ordered PbZr₀.₅Hf₀.₅O₃ (Pmm2); PBEsol; volume per atom 14 Å³ per atom
WHfO₅ (Pmma); HSE06@PBE; computed E_g^dir 1.824 eV
ordered GaTe₀.₂₅Se₀.₅S₀.₂₅ (Cm), -1.2% biaxial strain in the (001) plane; PBEsol; directionally averaged hole effective mass (harmonic mean) 0.272 m_e
LuCs₃Cl₃Br₃ (R3m), at 1 GPa; PBEsol; directionally averaged hole effective mass (harmonic mean) 2.181 m_e
TlMo₃Te₃ (P6₃/m), -0.5% biaxial strain in the (10-10) plane; SevenNet-l3i5 (machine-learned potential); E(ε) − E(0) 0.354 meV per atom; average in-plane stress (tensile positive) -0.420 GPa
Cd2SSe (Pm), -0.5% uniaxial strain along [100]; PET-MAD-S 1.6 (machine-learned potential); volume per atom 27 Å³ per atom
WTiSi₄ (F222), +0.8% biaxial strain in the (001) plane; PBE; volume per atom 14 Å³ per atom
SnCaO₂, nanosheet, -0.8% biaxial strain in its plane; PBE; mean nearest-neighbor separation 2.157 Å; geometric thickness (center to center of the outermost atoms) 2.020 Å; minimum first-shell distance around Sn 2.114 Å; distance from tin to the furthest atom in its first coordination sphere 2.322 Å
ZnCuSi₂O₆ (R3); SevenNet-l3i5 (machine-learned potential); elastic tensor component C44 6.28 GPa; ν_H 0.412
Co₆WTi (P6̄m2); r2SCAN (remark: doubtful: it includes the strain energy of another functional's geometry); formation energy 0.0 eV per atom
Sn₃HfO₈ (P2/m), on the lattice of HfTi3O8; PBE; mean nearest-neighbor separation 2.019 Å; mean distance d_avg of the 6 nearest atoms from the Sn site 2.019 Å
ZnAgCa (C2/m); PBEsol; DOS within ~0.2 eV of E_F 0.555 states/eV per atom
NiAs-type FeSe; LDA; magnetic moment per atom 1.1 μB/atom
ordered W₀.₅Mo₀.₅S₂ (R3m), +3% uniaxial strain along [11-20], other dimensions held; SevenNet-l3i5+D3(BJ) (machine-learned potential); E(ε) − E(0) 8.900 meV per atom; applied uniaxial stress (σ > 0 for tension) 5.410 GPa
PbGaV₆ (Pm3̄); PBEsol; computed VBM–CBM gap 0.0 eV
ordered SnS₀.₅Se₀.₅ (R3̄m); PBEsol; crystallographic density D_x 5.823 g/cm³; mean nearest-neighbor separation 2.898 Å; lattice constant a 4.131 Å; unit-cell parameter c 20.17 Å; minimum pair distance r_min around Sn sites 2.877 Å